Computed values

compound, case, method, remark, nuclear quadrupole coupling constant C_Q of ¹⁷O [MHz], asymmetry parameter of the nuclear quadrupole interaction
low-density a-InGaZnO4 (ρ = 4.75 g/cm³), "O atom (bonded to 3 In at 2.04 to 2.13 Å) (the higher in coupling of 2 such), undefected host, quenched structure no. 4", r2SCAN meta-GGA, such values missed their lab check; a learned potential made the glass, 5.17, 0.56